r2SCAN+rVV10//rev-vdW-DF2 gives the C2H2* → 2 CH* step on Rh(111) bearing an adlayer of 6.0 CO/nm² (1.01 nm² cell) (remark: the same calculation in rev-vdW-DF2 missed its lab check on clean surfaces' barriers; the slab's lower magnetic state isn't used; the clean surface's value is doubtful) a ΔEa,app (covered − clean), with gas-phase reference states of 0.09 eV. optB88-vdW//rev-vdW-DF2 predicts that the dissociation of adsorbed MoO2I into adsorbed MoOI and O on O-precovered Mo(110) (6.2 O atoms per nm²) (1.12 nm² cell) (remark: the same calculation in rev-vdW-DF2 missed its lab check on clean surfaces' barriers; the layer rearranges into a higher form than its reference, and a lower one may exist; the clean surface's value is doubtful) has a ΔEa,app (covered − clean), with gas-phase reference states of 1.72 eV.